{"formula": "monoclinic ZrO2", "case": "lanthanum on the zirconium site (La_Zr), charge +2, spin 3/2, about C1 symmetry, nucleus: O with 3 Zr at 2.14 to 2.20 Å, 1 La at 2.38 Å and 1 O at 2.39 Å, 2.39 Å from the atom with the most spin", "xc": "HSE06", "remark": "a lower, rearranged state exists; the sign means little, as η is near 1", "¹⁷O quadrupole coupling constant [MHz]": -0.48, "EFG asymmetry parameter η": 0.93}
{"formula": "amorphous InGaZnO4 (cooled at 3 K/ps)", "case": "Zn atom (bonded to 4 O; 3.64 Å from the defect) at interstitial H (charge -1; as a hydroxyl; nearest metals Ga at 2.4 Å, Ga at 2.4 Å, Zn at 2.5 Å, In at 3.1 Å and In at 3.2 Å)", "xc": "r2SCAN", "remark": "such values missed their lab check; a learned potential made the glass; metals trap two of the electrons, and in HSE06 such forms are almost never as stable as charge +1; includes a lasting rearrangement of the glass", "⁶⁷Zn C_Q [MHz]": 20.9, "EFG asymmetry parameter η": 0.45}
{"formula": "Ru(0001) surface with a monolayer of hydrogen adsorbed at fcc hollow sites", "case": "C atom (in C4HF6; bonded to H and 2 C, and to Ru of the surface) of reacted hexafluorobutadiene (turned into C4HF6 (with H from the slab, on Ru)), coverage = 0.99/nm2", "xc": "r²SCAN on r²SCAN+rVV10 geometries", "remark": "other products may be lower", "ground-state partial charge on C from Bader analysis [e]": -0.03, "atoms-in-molecules (AIM) charge on C with the core vacancy present and its charge counted [e]": -1.00, "Bader electrons gained by the adsorbate upon core-hole creation (overestimates the charge transfer)": 0.64}
{"formula": "CH2NH/RuAl(100) (Al-terminated)", "xc": "optB88-vdW//rev-vdW-DF2", "remark": "the same calculation in rev-vdW-DF2 missed its lab check", "chemisorption or physisorption energy (negative if bound) [eV]": -1.82, "formation energy taking CH4(g), NH3(g) and H2(g) as reference states [eV]": 0.53}
{"formula": "silanol-terminated SiO2 (α-cristobalite, (101) face) with 4.9 single ≡Si–OH sites per nm²", "case": "O atom (in C5H14InO; bonded to H, C and In; accepting an H bond from O, donating an H bond to O) of reacted InMe2(OiPr) (turned into C5H14InO (with H from the slab, on O)), coverage = 0.61/nm2", "xc": "r²SCAN ΔSCF on r²SCAN+rVV10 geometries", "remark": "not checked against measurements; other products may be lower", "core-level O 1s binding-energy shift (relative to O bonded to C and In in gaseous InMe2(OiPr)) [eV]": 3.15, "initial-state part of the O 1s shift (relative to O bonded to C and In in gaseous InMe2(OiPr)) [eV]": 3.15, "final-state (screening) part of the O 1s shift (relative to O bonded to C and In in gaseous InMe2(OiPr)) [eV]": 0.00}
{"formula": "amorphous Ga-Zn oxide (Ga:Zn = 2:1)", "case": "Ga atom (neighbours O at 1.82, 1.83, 1.86 and 1.93 Å; nearest metal Ga at 3.03 Å; 4.93 Å from the defect) at an O vacancy (charge +1; the missing O was bonded to 2 Ga and 1 Zn; nearest metals Ga at 1.9 Å, Zn at 2.0 Å, Ga at 2.2 Å, Ga at 3.2 Å and Ga at 3.5 Å)", "xc": "r2SCAN", "remark": "a learned potential made the glass; this form is never the stable one in HSE06", "local s spin magnetization inside the PAW sphere [electrons]": 0.003, "p spin population ρp inside the atom's PAW sphere [electrons]": 0.002, "d contribution to the atomic spin moment inside the PAW sphere [electrons]": 0.001}
{"formula": "cristobalite-like GeSe2", "sg": "I-42d", "case": "silicon on the selenium site (Si_Se), atoms exchanged with reservoirs of the pure elements", "xc": "rev-vdW-DF2 with HSE06 band edges", "remark": "not checked against measurements", "E_form (EF at midgap) [eV]": 1.73, "ground-state defect charge for EF − EV = Eg/2 [e]": 0.00}
{"formula": "amorphous In-Ga-Zn oxide (In:Ga:Zn = 5:1:3)", "case": "In atom (with a share of the trapped electrons; neighbours O at 2.17, 2.21, 2.30, 2.34 and 2.39 Å; nearest metal Zn at 3.11 Å; 2.78 Å from the defect) at interstitial H (charge -1; as a hydroxyl; nearest metals Zn at 2.4 Å, In at 2.6 Å, In at 2.7 Å, In at 2.7 Å and In at 2.8 Å)", "xc": "HSE06 ΔSCF on r²SCAN geometries", "remark": "not checked against measurements; a learned potential made the glass; it may ionize in a larger cell; metals trap two of the electrons, and in HSE06 such forms are almost never as stable as charge +1; without the cell's charged background, about 0.2 eV higher per unit of positive charge", "In 3d binding energy relative to the average for indium in the defect-free film [eV]": -0.17}
{"formula": "loss of H⁺ from [Ge(C3H2O4)(OH)3(H2O)]⁻ to give [Ge(C3H2O4)(OH)4]²⁻ in aqueous solution", "case": "ligand, in any protonation state: malonate", "xc": "r²SCAN-D4/SMD//B3LYP-D4 with 12 explicit outer waters", "remark": "the same calculation in ωB97M-V/SMD missed its lab check; the method's mean absolute error on like measurements is 2.6 log units; a species often fell apart among outer waters", "−log₁₀ Ka (T = 25 °C)": 6.3}
{"formula": "InP (F-43m) with Si on 1.56% of the In sites (3.1×10²⁰ cm⁻³)", "case": "periodic array of neutral dopants, at the undoped r2SCAN+rVV10 lattice, no spin-orbit coupling", "xc": "TASK on r²SCAN geometries", "remark": "not checked against measurements; the band is ill-defined at some k-points; the Fermi level is uncertain; the sampled k-points may miss some valleys", "Fermi energy measured from the bottom of the conduction band [eV]": 0.681}
{"formula": "substitutional nitrogen impurity (N_O) in amorphous In-Ga-Zn-O of composition In:Ga:Zn = 2:2:1", "case": "O site, original bond lengths 1.93 Å (Ga), 2.09 Å (In), 2.15 Å (Zn), 2.15 Å (In)", "xc": "HSE06", "remark": "a learned potential made the glass; not checked against measurements, and a related check on crystals missed; one site in one model", "(1+/1-) level relative to the valence band maximum [eV]": 1.69}
{"formula": "orthorhombic antipolar HfO2 (space group No. 61, Pbca) containing cerium on 6.25% of its cation sites", "case": "polar-phase (001) in-plane lattice, ε∥ = 0%, this phase in its lowest-energy epitaxial orientation, single quasirandom Hf30Ce2O64 supercell", "xc": "r²SCAN+rVV10", "remark": "not checked against measurements", "relative energy with respect to the ferroelectric Pca2_1 film [meV per formula unit]": -13.4}